Simulation summary

Task: estimate the HSE result for AuMgSb (space group #216).
Answer: density of electronic states g(E) within roughly 0.2 eV on either side of the Fermi level 0.099 states/eV per atom

Q: What does HSE give for LaCdPb (space group P63mc) (remark: doubtful)?
A: The density of electronic states g(E) within roughly 0.2 eV on either side of the Fermi level is 0.545 states/eV per atom.

Task: estimate the GGA-PBEsol result for CuNdSi (space group #129).
Answer: density of electronic states g(E) within roughly 0.2 eV on either side of the Fermi level 2.622 states/eV per atom, spin polarisation near the Fermi level 85.95 % and largest single-site spin moment (m_max) 3.076 μB

Q: What does GGA-PBEsol give for ordered Ta2In0.5Ga0.5 (space group #12) (+2% biaxial strain in (001), no Poisson relaxation)?
A: The density of electronic states g(E) within roughly 0.2 eV on either side of the Fermi level is 0.860 states/eV per atom, the total energy per atom referenced to zero strain is 15.41 meV/atom and the mean in-plane normal stress in the tension-positive convention is 6.708 GPa.

Q: What does r²SCAN+SOC give for C3Nb4P (space group #166)?
A: The density of electronic states g(E) within roughly 0.2 eV on either side of the Fermi level is 0.401 states/eV per atom.

Q: What does r²SCAN give for AgAl2Cu3Pt2 (space group #160)?
A: The density of electronic states g(E) within roughly 0.2 eV on either side of the Fermi level is 0.278 states/eV per atom.

Q: What does HISS give for Ti6IrBi (space group Pm-3) (at 6 GPa)?
A: The density of electronic states g(E) within roughly 0.2 eV on either side of the Fermi level is 0.273 states/eV per atom.

Q: What does HSE12s give for NbRe4Ta2 (space group #12)?
A: The density of electronic states g(E) within roughly 0.2 eV on either side of the Fermi level is 0.430 states/eV per atom.